Calculated properties

We ran r2SCAN on Au1 In3 Pt12 [P4/mmm, No. 123] and found that its real part of the relative permittivity at 633 nm is -10 and its optical dielectric constant (imaginary part, 633 nm) is 29.